{"compound": "tetragonal calcium palladium gallium germanide CaPd2GaGe", "space_group": "P4/nmm, #129", "method": "r²SCAN", "ΔHf [eV per atom]": -0.75}
{"compound": "monoclinic tantalum iridium tin silicide Ta2Ir2SnSi", "space_group": "Pm, #6", "method": "r²SCAN", "volume per atom [Å^3/atom]": 18.5}
{"compound": "triclinic C10H11FINO2", "space_group": "P-1, #2", "method": "r2SCAN+rVV10", "bandgap pressure coefficient αP [meV/GPa]": -112, "calculated V(dE_g/dV) [eV]": 1.25, "calculated V(∂Eg^dir/∂V) [eV]": 1.42, "bulk modulus under hydrostatic loading [GPa]": 11.2}
{"compound": "trigonal TiScSbO6", "space_group": "P-31c, #163", "method": "r²SCAN", "hole effective mass mh* in the (001) plane [m₀]": 8.3, "hole effective mass along c [m₀]": 1.6}
{"compound": "thenardite (Na2SO4)", "space_group": "Fddd, #70", "method": "r2SCAN shifted to the HSE06 gap", "refractive index along the a axis at 589 nm": 1.52, "nb(589 nm)": 1.53, "n (E ∥ c, λ = 589 nm)": 1.52, "lab value": "refractive index 1.484 (orthorhombic)"}
{"compound": "triclinic C13H17NO3SSe2", "space_group": "P-1, #2", "method": "r2SCAN+rVV10", "number of electrons in occupied 2p states per C atom": 2.9, "normalized first moment of the occupied C 2p projected density of states about the VBM [eV]": -5.73, "number of electrons in occupied 1s states per H atom": 0.7, "normalized first moment of the occupied H 1s projected density of states about the VBM [eV]": -6.36, "number of electrons in occupied 2p states per O atom": 4.8, "normalized first moment of the occupied O 2p projected density of states about the VBM [eV]": -4.80}
{"compound": "tetragonal calcium manganese oxide Ca3Mn2O6", "space_group": "I4/mmm, #139", "method": "r2SCAN with spin–orbit coupling", "magnetocrystalline anisotropy K [MJ/m³]": 1.30, "magnetocrystalline anisotropy (MCA) [meV per magnetic atom]": 0.54}
{"compound": "monoclinic lithium beryllium hydride Li2BeH4", "space_group": "P2_1/c, #14", "method": "r²SCAN", "electron density-of-states effective mass [m₀]": 0.73, "electron effective density of states (Nc) at 300 K [cm^-3]": 1.6e+19, "energy offset of the second conduction band from the first [eV]": 0.64, "hole effective mass mp* [m₀]": 1.6, "density-of-states mass md* for holes [m₀]": 2.3, "effective DOS Nv (T = 300 K) [cm^-3]": 8.9e+19}